Computed values

| compound | symmetry | case | method | remark | energy of substitution [eV] |
|---|---|---|---|---|---|
| Sn3Ge5Si4 | Cm | In substituting for Sn (next to 3 Ge and 1 Sn), 1 in 9 | SevenNet-0 (machine-learned potential) | - | 0.2 |
| gallium phosphide | - | bismuth on the phosphorus site, 1-in-16 replacement | HSE06 | doubtful: it includes the strain energy of another functional's geometry | 1.7 |
| permingeatite (Cu3SbSe4) | - | lithium on the copper site (site 1 of 2), 1-in-12 replacement | PET-OMat-S (machine-learned potential) | - | -1.5 |
| Sr-Ca-Zn compound SrCa2Zn2 | C2/m | lanthanum on the strontium site, 1-in-5 replacement | PET-MAD-S 1.6 (machine-learned potential) | - | 0.1 |
| Cu5Si2S7 | P1 | cadmium on the copper site (site 3 of 3), 1-in-10 replacement | r²SCAN | - | -0.5 |
| Mg-Y-Rh compound MgY2Rh3 | P-3m1 | palladium on the rhodium site (next to 4 Mg and 4 Y), 1-in-18 replacement | MACE-MPA-0 (machine-learned potential) | - | -0.2 |
| scandium nickel gallium germanide (Sc2Ni4GaGe3) | P-4m2 | zinc on the germanium site (4-fold site), 1-in-12 replacement | r²SCAN | - | 0.6 |
| scandium(III) sulfide | Fddd | cobalt on the scandium site (site 2 of 2), 1-in-16 replacement | HSE06 | - | 5.6 |
| GeBiTe3 | P-1 | aluminum on the germanium site, 1-in-6 replacement | PBEsol | - | -0.8 |
| Hf2S3Se | - | P substituting for Se in a sheet, 1 in 6 | PET-MAD-S 1.6 (machine-learned potential) | - | 2.1 |
| In3GaP3As | Amm2 | Zn substituting for Ga, 1 in 4 | PET-OMat-S+D3(BJ) (machine-learned potential) | - | 0.6 |
| niobium tin platinum sulfide (NbSnPtS6) | P3m1 | tantalum on the platinum site, 1-in-4 replacement | optB88-vdW | doubtful: it includes the strain energy of another functional's geometry | -1.4 |
| strontium phosphide (SrP4) | P-1 | potassium on the strontium site, 1-in-6 replacement | r²SCAN | - | 2.2 |
| zirconium tantalum molybdenum carbide (Zr2Ta2MoC5) | Cm | niobium on the tantalum site (site 1 of 2), 1-in-6 replacement | r2SCAN+SOC | doubtful: it includes the strain energy of another functional's geometry | 0.1 |
| cadmium zinc oxide (CdZn3O4) | I-42m | antimony on the cadmium site, 1-in-4 replacement | LDA | - | 1.5 |
| Y2GeO5 | C2/c | C substituting for O (site 5 of 5), 1 in 20 | PBEsol | - | 8.5 |
| Ni-Al compound Ni13Al3 | Amm2 | lead on the aluminum site (next to 2 Al and 10 Ni), 1-in-6 replacement | r²SCAN | doubtful | 3.0 |
| hafnium aluminum carbide (HfAlC2) | P4/mmm | tin on the aluminum site, 1-in-8 replacement | r2SCAN+SOC | - | 1.7 |
| CaCu4Si3 | P4/mmm | Pb substituting for Si (5-fold site), 1 in 12 | HSE06 | doubtful | 0.6 |
| Nb4Mo3Ru7 | P2/m | Ta substituting for Mo (8-fold site), 1 in 6 | HSE06 | - | -1.6 |
| Ti5Si3 | P63/mcm | In substituting for Ti (15-fold site), 1 in 20 | r2SCAN+SOC | - | 1.9 |
| Rh-Cu-Al compound RhCu3Al6 | P3m1 | indium on the aluminum site (site 1 of 6), 1-in-18 replacement | optB88-vdW | doubtful: it includes the strain energy of another functional's geometry | 0.8 |
| mercury zinc oxide (HgZn3O4) | Pmn21 | fluorine on the oxygen site (site 2 of 3), 1-in-16 replacement | SevenNet-l3i5 (machine-learned potential) | - | -1.2 |
| Rh-Pt compound Rh2Pt7 | P-31m | nickel on the platinum site (next to 6 Pt and 6 Rh), 1-in-21 replacement | TM | doubtful: it includes the strain energy of another functional's geometry | 0.2 |